Calculated properties

formula & symmetry & system & theory & remark & result \\
\hline
Ac2Te3S2 & Cmcm & wavelength: 633, thickness: 10 & r²SCAN, for the best-conducting or the mean polarisation & above a zero of ε1 at 2.92 eV that is too damped to count & energy ħω_pl of the lowest plasma resonance (highest-conductivity or mean polarisation) 12.10 eV \\
Sc4Ca3O8 & C2/m & - & r²SCAN, for the best-conducting or the mean polarisation & - & energy ħω_pl of the lowest plasma resonance (highest-conductivity or mean polarisation) 2.14 eV \\
Cu5Rb3Se5 & Imm2 & - & r²SCAN+rVV10, for the best-conducting or the mean polarisation & - & energy ħω_pl of the lowest plasma resonance (highest-conductivity or mean polarisation) 1.49 eV \\
HfN & P63/mmc & - & r²SCAN, for the best-conducting or the mean polarisation & above a zero of ε1 at 0.43 eV that is too damped to count & energy ħω_pl of the lowest plasma resonance (highest-conductivity or mean polarisation) 3.40 eV \\
Ga4In8Bi4O21 & Cm & wavelength: 633, thickness: 10 & r²SCAN, for the best-conducting or the mean polarisation & - & energy ħω_pl of the lowest plasma resonance (highest-conductivity or mean polarisation) 1.91 eV; photon energy at which the imaginary part of the interband dielectric function reaches 1 (highest-conductivity polarization or polarization average) 2.16 eV \\
Sc6Ca2S9 & P-31m & - & r²SCAN+rVV10, for the best-conducting or the mean polarisation & - & energy ħω_pl of the lowest plasma resonance (highest-conductivity or mean polarisation) 1.91 eV \\
Nb3WTe7Se & R3m & - & r²SCAN, for the best-conducting or the mean polarisation & above a zero of ε1 at 0.65 eV that is too damped to count & energy ħω_pl of the lowest plasma resonance (highest-conductivity or mean polarisation) 19.24 eV \\
Au2AgK2 & Cmce & - & r²SCAN+rVV10, for the best-conducting or the mean polarisation & - & energy ħω_pl of the lowest plasma resonance (highest-conductivity or mean polarisation) 6.48 eV \\
Rb3AgAu3 & Imm2 & - & r²SCAN, for the best-conducting or the mean polarisation & - & energy ħω_pl of the lowest plasma resonance (highest-conductivity or mean polarisation) 6.20 eV \\
In6SnS8 & Fm-3m & - & r²SCAN+rVV10, for the best-conducting or the mean polarisation & - & energy ħω_pl of the lowest plasma resonance (highest-conductivity or mean polarisation) 2.00 eV \\
Sr2Te5Cl2 & P-4m2 & - & r²SCAN, for the best-conducting or the mean polarisation & - & energy ħω_pl of the lowest plasma resonance (highest-conductivity or mean polarisation) 3.73 eV \\
Li5In10As & P4/mmm & - & r²SCAN+rVV10, for the best-conducting or the mean polarisation & - & energy ħω_pl of the lowest plasma resonance (highest-conductivity or mean polarisation) 11.64 eV \\